Pu2Pb2O7 (space group Cm); r²SCAN+U; atomic volume: 16 Å3/atom
TaSe5 (space group Cmcm); DFT-HSE06; calculated band gap in the presence of spin-orbit coupling: 0.00 eV
HfMgSc2 (space group P4/mmm); DFT-r2SCAN; DOS(EF) (with SOC): 0.88 per eV per atom; cohesive energy with SOC: 3.96 eV/atom
Pd12Au3Sb (space group P4/mmm); DFT-r2SCAN; NN Pd–Au separation: 2.79 Å; Pd–Pd nearest-neighbor distance: 2.79 Å; NN Pd–Sb separation: 2.79 Å